Computed values

formula & space group & system & theory & remark & result \\
\hline
GaAs & No. 216 & under [210] uniaxial tensile stress & r²SCAN & - & transverse strain perpendicular to the loading direction and to [001] at 30% tensile strain 0.4 % \\
an extra B atom in amorphous MoN & - & in one cell, at the highest saddle of the easiest endless path, with nearby atoms N 2.09, Mo 2.10, Mo 2.16, Mo 2.19, Mo 2.19, Mo 2.22 Å away & r²SCAN & a learned potential made the glass; no mode is imaginary here, as the unstable one also moves the host & vibration frequency of the softest of the three boron modes in a static host 358 cm^-1; B vibrational frequency (host atoms fixed, middle of three modes) 608 cm^-1; ω_max of the three B vibrational modes in the frozen-host approximation 702 cm^-1 \\
B4 ZnO & - & Ga-for-Zn substitution & HSE06 & a further charge may be stable; this method missed its lab check & most positive thermodynamically stable charge state 1 e; lowest stable charge state 0.00 e \\
antipolar HfO2, orthorhombic, SG 61 (Pbca) & - & film constrained in plane to the (011) net of the polar phase, biaxially strained by +1%, in its own energetically favored orientation & HSE06 on r2SCAN+rVV10 geometries & not checked against measurements & HOMO energy relative to the polar Pca2_1 film, anion-aligned -0.10 eV; conduction-band-minimum shift from the polar Pca21 film's value, anion-aligned -0.22 eV \\
amorphous InGaZnO4 of low density (4.75 g/cm³) & - & Zn atom (bonded to 4 O; 2.81 Å from the defect) at an O vacancy (charge +2; the missing O was bonded to 2 In and 1 Zn; nearest metals Zn at 2.4 Å, Zn at 2.8 Å, In at 2.9 Å, Ga at 3.9 Å and Zn at 4.0 Å) & HSE06 on r2SCAN geometries & such values missed their lab check; a learned potential made the glass; includes a lasting rearrangement of the glass & ⁶⁷Zn quadrupole coupling constant (C_Q) 25.1 MHz \\
corundum (Al2O3) & - & Pd-for-Al substitution, defect charge +1, conc. 1E20 cm-3, temp. 300 K, relaxation-time approx., w/o free-carrier scattering & PBEsol (partly with r2SCAN force constants) + T-matrix and Boltzmann transport & the same calculation in r2SCAN missed its lab check on dopants that give free carriers; the defect's scattering is probably a little low & frequency below which phonons carry 50% of the heat 4.2 THz; phonon mean free path Λ corresponding to a normalized cumulative thermal conductivity of 50% 44 nm \\
monoclinic ZrO2 & No. 14 & vacancy on the O sublattice, charge +1, spin 1/2, on the O site with 3 Zr at a mean 2.09 Å, about C1 symmetry, nucleus: Zr with 6 O at 2.04 to 2.26 Å, 3.47 Å from the atom with the most spin & HSE06 & hardly checked against measurements for such a metal; the orbital term is left out, and may be large; the isotropic part lacks core polarization & b(⁹¹Zr) (axial hf coupling, A∥ = a + 2b) -10.3 MHz \\
bulk SiGe (F-43m) in which 0.926% of the germanium sites are occupied by boron (impurity density 2.2×10²⁰ cm⁻³) & - & ordered alloy phase, periodic dopants in the neutral charge state, undoped r2SCAN lattice vectors, spin-orbit effects omitted & r²SCAN & not checked against measurements & CBM-referenced L-valley energy of the dopant-free host 0.421 eV; doping-induced shift of the L valley relative to the conduction band edge -0.006 eV \\
YNi2B2 & No. 15 & relaxed using the r2SCAN functional, b the shortest axis and a the longest & HSE06 + Boltzmann transport with a constant mean free path & the same calculation in r2SCAN missed its lab check; so anisotropic that a polycrystal's value can lie far from the mean & apparent Hall density at T = 295 K based on the magnitude of the average R_H 12.2 ×10²² cm⁻³; Hall mobility per nanometre of carrier mean free path (T = 295 K) 0.323 cm² V⁻¹ s⁻¹ \\
aqueous etch step in which H2O cleaves the Ge-Ge bond of GeH2(GeH3)-GeH3 (cluster model of Ge) with assistance from HF & - & 3 more waters included explicitly, 1 mol dm⁻³ etchant, proceeds directly with no adduct & r2SCAN-D4/SMD//B3LYP-D4 & this method missed its lab check; the change with temperature is unreliable; ωB97M-V's barriers for Ge and SiGe are far above those from measured etch rates & log10 of the Eyring rate constant per bond (s⁻¹) at 80 °C and 1 M etchant -12.9 \\
solid Zn(tBu)2 & - & molecular solid, space group: Pnma, formula units per primitive cell: 4 & r2SCAN-D4//rev-vdW-DF2 & the same calculation in rev-vdW-DF2 missed its lab check on differences between like compounds; melting and decomposition are ignored; this method overstates metal-organics' vapor pressures, on average over tenfold; a very soft mode may overstate the entropy and pressure & decimal logarithm of the saturated vapour pressure in Pa at -25 °C 0.8; decimal logarithm of the saturated vapour pressure in Pa at 25 °C 3.2; decimal logarithm of the saturated vapour pressure in Pa at 75 °C 4.9; T_subl at p_sat = 1 Torr 274 K \\
YAl3N4 & No. 8 & B-for-N substitution, ordered alloy structure, 2a position with a local environment of 2 Al and 2 Y, site–neighbour distances averaging 1.99 Å & r²SCAN & - & d_min(B–N), q = +1 1.37 angstrom; displacement of B from the lattice site in charge state +1 2.33 angstrom; d_min(B–N), q = 0 1.41 angstrom; displacement of B from the lattice site in charge state 0 2.83 angstrom; d_min(B–N), q = -1 1.49 angstrom; displacement of B from the lattice site in charge state -1 2.89 angstrom \\
the reaction Co(CO)3(NO)* → Co(CO)2(NO)* + CO* on Al/Co-terminated CoAl(110) & - & - & rev-vdW-DF2 & this method puts whole depositions too far uphill & reaction energy at infinite separation of the adsorbed species -1.44 eV \\
single gas-phase pair of neutral S and Ta atoms & - & zero of energy at infinitely separated atoms, lowest electronic state obtained & scalar-relativistic Hartree-Fock & not checked against measurements & pair interaction energy at an interatomic distance of 0.6 Å 880.5 eV; pair interaction energy at an interatomic distance of 0.7 Å 520.9 eV; pair interaction energy at an interatomic distance of 0.8 Å 323.5 eV \\
methylated a-SiO2 representing SiOCH, with surface densities of 2.8 nm⁻² for Si-CH3 and 1.4 nm⁻² for OH & - & reaction O-H* + MoOF4 → O-MoOF3* + HF, surface cell area 1.45 nm², p = 10 Pa & transition-state theory on HSE06-D3(BJ)//r2SCAN+rVV10 & r2SCAN+rVV10 missed its lab check on sticking probabilities; one patch of a glass that a learned potential made; the slab may have a lower form & k_B T² d ln k/dT for the reaction from the adsorbed state at 250 °C 0.71 eV; log10 of the forward rate constant from the adsorbed state (s⁻¹) at 250 °C 5.5; log10 of the rate constant of the reverse reaction in s⁻¹ at 250 °C 8.0; log10 of the reactive sticking probability at 250 °C -4.2 \\
gaseous FeCl3 & - & name: iron trichloride & ωB97M-V//ωB97X-D3(BJ) & not checked against measurements & vertical ionisation energy (VIE) 11.49 eV; vertical first electron affinity 4.06 eV; adiabatic electron affinity 4.31 eV; vertical detachment energy of the anion 4.59 eV \\
one H2O molecule on free-standing monolayer 1H-MoS2 with two S vacancies, one in each face and as close as they can be & - & - & rev-vdW-DF2 on r2SCAN+rVV10 geometries & r2SCAN+rVV10 missed its lab check on the few such cases measured; the molecule can also react with the sheet & physical adsorption energy (negative = energetically favorable) -0.184 eV \\
gaseous HfCp2 & - & name: bis(cyclopentadienyl)hafnium & B2GP-PLYP-D3(BJ)//ωB97X-D3(BJ) & not checked against measurements; more diffuse functions might bind the anion more & vertical detachment energy of the anion 0.16 eV \\
TiN(100) (clean surface) & - & tetrakis(dimethylamido)hafnium adsorbed on a full inhibitor layer of acetylacetone (enol) (bound by Hacac → C5H7O2* + ½ H2; 3.4 per nm²), less one molecule per cell,, 1.78 nm² periodic slab model & transition-state theory on optB88-vdW//r2SCAN+rVV10 & not checked against measurements; with estimated vibrations & Arrhenius activation energy for molecular desorption (250 °C) 0.80 eV; log10(k_des/s⁻¹) for molecular desorption at 150 °C 9.5; log10(k_des/s⁻¹) for molecular desorption at 250 °C 11.4; log10(k_des/s⁻¹) for molecular desorption at 350 °C 12.6 \\
wurtzite CoO(0001) with 5.7 bridging OH per nm² (a model of cobalt's native oxide) & - & reaction MoF6 → MoF5* + F*, 1.40 nm² cell, gas at 10 Pa & transition-state theory on rev-vdW-DF2//r2SCAN+rVV10 & this method missed its lab check on sticking probabilities; a higher saddle may lie on the way; a lower path may exist; a structure isn't fully relaxed; includes a rearrangement of the surface; other bonds change too; the saddle may be that of another motion; this method nearly closes the oxide's gap & log10(r_net / s⁻¹) per site at 150 °C, competing reactions neglected 1.0; log10(r_net / s⁻¹) per site at 250 °C, competing reactions neglected 1.1; log10(r_net / s⁻¹) per site at 350 °C, competing reactions neglected 1.2; log10(r_net / s⁻¹) per site at 450 °C, competing reactions neglected 1.2 \\
gaseous Ge2H6⁺ & - & doublet, cation of: digermane & ωB97X-D3(BJ) & - & zero-point vibrational energy (ZPVE) 1.224 eV; min. harmonic vib. freq. 105 cm^-1; highest vibrational frequency in the harmonic approximation 2267 cm^-1 \\
gas-phase reaction SbBr3 → SbBr2 + Br & - & - & CCSD(T)//PBE0-D3(BJ) & - & bond dissociation enthalpy (BDE) at 298 K 263.1 kJ/mol \\
wurtzite-structure GaN containing 12.5 at.% zinc and 12.5 at.% silicon relative to total cations & - & σ = 0, single SQS configuration, Ga36Zn6Si6N48 & r2SCAN+rVV10 & - & volume/cation 22.18 Å3; axial ratio 1.630; average internal cell parameter u, in units of c 0.3765 \\
wurtzite-structure AlN containing 8.33 at.% gallium and 8.33 at.% yttrium relative to total cations & - & σ = 0, single SQS configuration, Al40Ga4Y4N48 & LDA & - & low-frequency dielectric constant for E ⊥ c, clamped cell 8.97; static k value along c at fixed strain 10.57 \\
the reaction CH3NCCH2* → CH2CNCH2* + H* on Si-terminated CoSi2(111) & - & - & optB88-vdW//rev-vdW-DF2 & the same calculation in rev-vdW-DF2 missed its lab check & energy barrier for the surface reaction from the adsorbed initial state 1.48 eV; E_TS − E(gas-phase reactant) -0.81 eV \\
OH- and NH-terminated β-Si3N4(0001) (6.0 OH/nm², 6.0 NH/nm²) & - & reaction O-H* + MoCl5 → O-MoCl4* + HCl at a full inhibitor layer of (dimethylamino)trimethylsilane (bound by SiMe3(NMe2) + H* → SiC3H9* + C2H7N; 2.0 per nm²), 1.50 nm² periodic slab model & rev-vdW-DF2//r2SCAN+rVV10 & not checked against measurements; the slab has a lower form & reaction energy between isolated reactants and isolated products 0.92 eV \\
surface reaction BH(ads) → B(ads) + H(ads) on Mo(321) & - & - & rev-vdW-DF2 & - & B-H separation at the saddle point for the dissociating bond 1.79 angstrom; rigid-slab imaginary frequency at the first-order saddle point, given as a positive number 749 cm^-1; net atomic Bader charges summed over the adsorbate in the transition state -0.94 e; change in forward activation energy on including zero-point energy -0.07 eV \\
Si–N bond cleavage in Si(NH2)3-NHCH3 (a cluster model of SiCN) by H3PO4 in aqueous solution & - & 3 added explicit waters, c(etchant) = 1 mol/L, associative path instead of the lowest path located & ωB97M-V/SMD//B3LYP-D4 & this method missed its lab check; ωB97M-V's Si-N barriers are far below those from measured etch rates & Gibbs energy of activation at 25 °C taken as the largest increase from the reactants or any preceding minimum 49.2 kJ/mol \\
gaseous IrOCl & - & name: chlorooxoiridium & ωB97X-D3(BJ) & - & zero-point vibrational energy (ZPVE) 0.100 eV \\
amorphous indium gallium oxide with an atomic In:Ga ratio of 1:1 & - & In atom (bonded to 7 O; to 6 O without the defect; 3.77 Å from the defect) at an O vacancy holding one H (charge +1; as H on metal; the missing O was bonded to 3 In and 1 Ga; nearest metals Ga at 1.9 Å, In at 2.2 Å, In at 2.5 Å, In at 2.8 Å and In at 3.2 Å) & LAK on r2SCAN geometries & such values missed their lab check, which had only other elements; a learned potential made the glass & nuclear quadrupole interaction constant C_Q(¹¹⁵In) -218 MHz \\
hydroxylated β-Ga2O3(010) with a terminal-OH coverage of 5.8 per nm² and a bridging-OH coverage of 5.8 per nm² & - & reaction O-GaMe2* + O3 → O-GaMe(OOOMe)* (oxidant's insertion; following O-H* + GaMe3 → O-GaMe2* + CH4; the grafted Ga is bonded to one O and one OH of the surface), 1.37 nm² simulation cell & RPBE//r2SCAN+rVV10 & not checked against measurements & overall reaction energy, from the separated reactants to the product -2.40 eV \\
*SiCl2I2 → *SiClI2 + *Cl on TaSi2(10-12) (Si-terminated) & - & - & rev-vdW-DF2 & not checked against measurements & reaction energy at infinite separation of the adsorbed species -1.40 eV \\